Calculated properties

crystal	system	method	remark	core-level Hf 4f7/2 binding-energy shift (relative to the substrate's own line) [eV]
HfO$_2$(001) (monoclinic, clean surface)	surface Hf atom (bonded to 5 O, and to O of the adsorbate; 0.9 Å below the adsorbate-free surface's top heavy atom) beside intact adsorbed EtOH, coverage 0.95 per nm²	HSE06 ΔSCF on r2SCAN+rVV10 geometries	its lab check passed, but had no case like this; the surface is metastable, as it has a lower form; at best metastable, as a reacted form is lower; less sure for a transition metal in a compound	0.13